Computed values

| compound | system | method | remark | result |
|---|---|---|---|---|
| reaction of adsorbed NH<sub>3</sub> with adsorbed Br to form adsorbed NH<sub>2</sub> and HBr on the Si-terminated (210) surface of HfSi (lattice constants b < c < a) | - | RPBE//rev-vdW-DF2 | not checked against measurements | energy of reaction with all species adsorbed separately 1.91 eV |
| surface reaction HCOOH_ads → COOH_ads + H_ads on Mo(110) with 2.9 × 10¹⁴ cm⁻² of preadsorbed (CH<sub>3</sub>)<sub>3</sub>CN | surface cell area 1.75 nm² | r2SCAN+rVV10//rev-vdW-DF2 | not checked against measurements | energy of reaction with all species adsorbed separately -0.79 eV |
| reaction NiCp2* → Ni(cyclo[CCHCHCHCH])(Cp)* + H* on Ni/Si-terminated NiSi(010) (axes b < a < c) | - | optB88-vdW//rev-vdW-DF2 | this method puts whole depositions too far uphill; an adsorbate's ring lies on the surface, and has nearly left its metal | energy of reaction with all species adsorbed separately -1.60 eV |
| the reaction HfHCp(NH)Cl* → HfCp(NH)Cl* + H* on Hf/N-terminated HfN(100) | - | rev-vdW-DF2 | this method puts whole depositions too far uphill | energy of reaction with all species adsorbed separately 0.46 eV |
| β-Si3N4(0001) with 6.0 NH2 and 6.0 NH per nm² | reaction N-H* + N-AlMe(OiPr)* → (N)2Al(OiPr)* + CH4 (later ligand exchange; following N-H* + AlMe2(OiPr) → N-AlMe(OiPr)* + CH4; the grafted Al is bonded to one N and two NH2 of the surface), 1.50 nm² cell | HSE06-D3(BJ)//r2SCAN+rVV10 | not checked against measurements; other bonds change too | ΔE<sub>rxn</sub> (to separated products) 0.04 eV; energy of reaction to the adsorbed products, without desorption -0.13 eV; energy cost of releasing the product molecule from the surface into the gas phase 0.17 eV |
| reaction Al(CH3)(Cp)* → Al(Cp)* + CH3* on Al-terminated D023-ZrAl3(110) | - | RPBE//rev-vdW-DF2 | this method puts whole depositions too far uphill | energy of reaction with all species adsorbed separately -0.32 eV |
| elementary step *AlH<sub>3</sub>(N(CH<sub>3</sub>)<sub>3</sub>) → *AlH<sub>3</sub> + *N(CH<sub>3</sub>)<sub>3</sub> on the Al termination of NiAl(100) | - | optB88-vdW//rev-vdW-DF2 | this method puts whole depositions too far uphill | energy of reaction with all species adsorbed separately 0.12 eV |
| the reaction vtms* → Si(CH3)2(CHCH2)* + CH3* on Al/Cu-terminated θ-CuAl2(101) | vtms: vinyltrimethylsilane, SiC5H12 | optB88-vdW//rev-vdW-DF2 | not checked against measurements | energy of reaction with all species adsorbed separately 0.24 eV |
| the reaction CoH(PF3)4* + H* → Co(PF3)4* + H2* on Co/Si-terminated CoSi2(110) | - | rev-vdW-DF2 | this method puts whole depositions too far uphill | energy of reaction with all species adsorbed separately 0.46 eV |
| step NH<sub>3</sub>* → NH<sub>2</sub>* + H* on hfac-precovered Ir(111) (1.9 hfac/nm²) | 1.61 nm² cell, hfac: hexafluoroacetylacetonate | rev-vdW-DF2 | not checked against measurements; the layer rearranges into a higher form than its reference, and a lower one may exist | energy of reaction with all species adsorbed separately 0.43 eV |
| Ta(110) with 0.8 Cl per nm² on its terrace | etch step *TaOCl2 + *Cl → TaOCl3(g) (the Ta is an adatom, and takes Cl from the terrace), 1.23 nm² cell | rev-vdW-DF2//r2SCAN+rVV10 | not checked against measurements | E<sub>rxn</sub> to the isolated products 4.57 eV; energy change of the surface reaction up to the adsorbed products, without desorption 0.53 eV; reaction energy of the product desorption step 4.04 eV; reaction energy to the adsorbed product in its lowest form found 0.33 eV; E<sub>des</sub> of the product from its lowest-energy adsorbed state found 4.24 eV |
| the reaction HCOOH* → HCO* + OH* on Ru(0001) precovered with 1.3 dmpd per nm² | 1.59 nm² cell, dmpd: 2,4-dimethylpentadienyl | rev-vdW-DF2 | not checked against measurements; an adsorbed state may be short-lived | energy of reaction with all species adsorbed separately -0.49 eV |
| the reaction cyclo[C(CH)CCHCHCH]* → cyclo[C(CH)CCCHCH]* + H* on Al-terminated Ni2Al3(10-11) | - | RPBE//rev-vdW-DF2 | not checked against measurements | energy of reaction with all species adsorbed separately 0.13 eV |
| low-cristobalite SiO<sub>2</sub>(101) with 4.9 single silanol groups per square nanometre | reaction O-SiH2(NHtBu)* + OH → O-SiH(NHtBu)(OH)* + H (ligand's substitution by a radical; following O-H* + SiH2(NHtBu)2 → O-SiH2(NHtBu)* + tBuNH2; the grafted Si is bonded to one O of the surface), 1.63 nm² surface cell | RPBE//r2SCAN+rVV10 | not checked against measurements; other bonds change too | ΔE<sub>rxn</sub> from the separated reactants to the separated products 0.01 eV |
| Rh(cod)(Cp)* → Rh(cyclo[CCH<sub>2</sub>CH<sub>2</sub>CHCHCH<sub>2</sub>CH<sub>2</sub>CH])(Cp)* + H* on Rh(100) | cod: 1,5-cyclooctadiene | r2SCAN+rVV10//rev-vdW-DF2 | this method puts whole depositions too far uphill; an adsorbate's ring lies on the surface, and has nearly left its metal | energy of reaction with all species adsorbed separately -2.40 eV |
| elementary step *RuCl4 + *Al → *RuCl3 + *AlCl on the Al–Ru-terminated (110) surface of RuAl | - | optB88-vdW//rev-vdW-DF2 | this method puts whole depositions too far uphill | energy of reaction with all species adsorbed separately 0.00 eV |
| bare α-Al2O3(1-102) | etch step *OH + *OH → *O + H2O(g) (H2O forming from OH and a neighbouring OH; once the site has reacted with 2 HF), 1.22 nm² cell | RPBE//r2SCAN+rVV10 | not checked against measurements; other bonds change too; the initial surface may have a lower form | reaction energy (to the separated products, at the best site found) 1.66 eV |
| reaction H2* → 2 H* on Ru/Si-terminated CsCl-type RuSi(110) precovered with 8.2 Cl per nm² | surface cell area 0.97 nm² | rev-vdW-DF2 | not checked against measurements; the layer rearranges into a higher form than its reference, and a lower one may exist; the surface itself rearranges; the layer rearranges into a lower form than its reference; the layer has a lower arrangement that the search missed; the search may have missed a lower arrangement of the layer | energy of reaction with all species adsorbed separately 0.40 eV |
| the reaction cyclo[CH(SiCl)CHCHCHCH]* → (Cp)* + SiCl* on Mo/Si-terminated tetragonal MoSi2(110) | - | r2SCAN+rVV10//rev-vdW-DF2 | not checked against measurements | energy of reaction with all species adsorbed separately 0.21 eV |
| otherwise clean InAs(110) surface | reaction Cl* + H* → HCl(g) (recombinative desorption) at two top atoms that face each other across a trough (In-Cl and As-H), 1.57 nm² surface cell | rev-vdW-DF2//r2SCAN+rVV10 | not checked against measurements | reaction energy ΔE<sub>r</sub> to the isolated products 0.89 eV; pre-desorption reaction energy (to adsorbed products) 0.41 eV; E<sub>des</sub> (product) 0.48 eV |
| dissociation of adsorbed SiBr<sub>2</sub>I into adsorbed SiBrI and Br on Si/Ti-terminated C54 TiSi<sub>2</sub>(131) (a < b < c setting) | - | rev-vdW-DF2 | not checked against measurements; a bond is so stretched that an adsorbate may be little more than its pieces | energy of reaction with all species adsorbed separately -1.19 eV |
| CH<sub>2</sub>CH* → CH<sub>2</sub>C* + H*, Al/Cu-terminated η2-CuAl(001), axes b < c < a | - | rev-vdW-DF2 | not checked against measurements | energy of reaction with all species adsorbed separately 0.62 eV |
| GeSe with an amorphous structure | reaction Ge-Se + HCl → Ge-Cl + H-Se of one molecule with one Ge-Se bond, minimum over the sampled bonds of this type | PBE0-D3(BJ) on r2SCAN+rVV10 geometries | the same calculation in r2SCAN+rVV10 missed its lab check on reaction energies; a learned potential made the glass | reaction energy relative to the gas-phase molecule and the pristine glass (negative = exothermic) -0.22 eV |
| the reaction CoCl2* + H* → CoCl* + HCl* on Al/Co-terminated CoAl(110) precovered with 6.6 H per nm² | 0.91 nm² cell | RPBE//rev-vdW-DF2 | this method puts whole depositions too far uphill | energy of reaction with all species adsorbed separately 0.65 eV |